Relaxed structures from a DFT study of the reaction CO2* → CO* + O* on Ir(211) precovered with 9.1 CO per nm²

They can include metastable forms and reference structures, such as a clean host or a free molecule. Learned potentials proposed many of the starting structures, and made any amorphous part.

A slab (C10Ir72O10), relaxed in rev-vdW-DF2 with the first 36 atoms held:
92
Lattice="10.5678 0 0 -2.1136 10.3543 0 0 0 25" pbc="T T F"
Ir 9.511 0.863 6
Ir 7.397 2.589 6
Ir 5.284 4.314 6
Ir 3.17 6.04 6
Ir 1.057 7.766 6
Ir -1.057 9.492 6
Ir 3.523 0 6.788
Ir 1.409 1.726 6.788
Ir -0.705 3.451 6.788
Ir 7.75 5.177 6.788
Ir 5.636 6.903 6.788
Ir 3.523 8.629 6.788
Ir 5.988 0.863 7.575
Ir 3.875 2.589 7.575
Ir 1.761 4.314 7.575
Ir -0.352 6.04 7.575
Ir 8.102 7.766 7.575
Ir 5.988 9.492 7.575
Ir 0 0 8.363
Ir 8.454 1.726 8.363
Ir 6.341 3.451 8.363
Ir 4.227 5.177 8.363
Ir 2.114 6.903 8.363
Ir 0 8.629 8.363
Ir 2.466 0.863 9.151
Ir 0.352 2.589 9.151
Ir 8.806 4.314 9.151
Ir 6.693 6.04 9.151
Ir 4.579 7.766 9.151
Ir 2.466 9.492 9.151
Ir 7.045 0 9.938
Ir 4.932 1.726 9.938
Ir 2.818 3.451 9.938
Ir 0.705 5.177 9.938
Ir -1.409 6.903 9.938
Ir 7.045 8.629 9.938
Ir 9.509 0.852 10.71
Ir 7.383 2.571 10.707
Ir 5.274 4.312 10.711
Ir 3.17 6.03 10.71
Ir 1.044 7.749 10.707
Ir -1.067 9.487 10.708
Ir 1.398 1.711 11.51
Ir 9.86 3.444 11.478
Ir 7.742 5.168 11.477
Ir 5.625 6.889 11.524
Ir 3.517 8.62 11.478
Ir 1.401 10.349 11.48
Ir 5.993 0.868 12.296
Ir 3.861 2.588 12.299
Ir 1.762 4.301 12.299
Ir -0.346 6.046 12.293
Ir 8.091 7.76 12.296
Ir 5.988 9.478 12.299
Ir 8.444 1.738 13.065
Ir 6.354 3.445 13.078
Ir 4.218 5.167 13.05
Ir 2.104 6.912 13.08
Ir 0.016 8.624 13.064
Ir 8.444 10.34 13.057
Ir 8.795 4.3 13.761
Ir 2.454 9.479 13.762
Ir 2.44 0.791 13.974
Ir 0.284 2.539 13.976
Ir 6.675 5.967 13.983
Ir 4.513 7.731 13.987
Ir 7.059 0.03 14.586
Ir 4.929 1.71 14.596
Ir 2.86 3.505 14.602
Ir 0.672 5.151 14.602
Ir -1.367 6.941 14.586
Ir 7.05 8.63 14.604
C 2.184 0.316 15.744
C -0.206 2.121 15.71
C 6.491 5.396 15.736
C 3.996 7.446 15.742
C 7.318 0.343 16.407
C 3.189 3.985 16.369
C -0.932 7.339 16.355
C 4.874 1.722 16.461
C 0.564 5 16.459
C 7.104 8.599 16.466
O 10.073 1.877 16.801
O 6.394 5.051 16.833
O 3.683 7.299 16.844
O 2.045 0.059 16.861
O 3.436 4.333 17.444
O -0.619 7.625 17.429
O 7.495 0.574 17.524
O 4.817 1.704 17.614
O 0.464 4.863 17.601
O 7.117 8.554 17.621
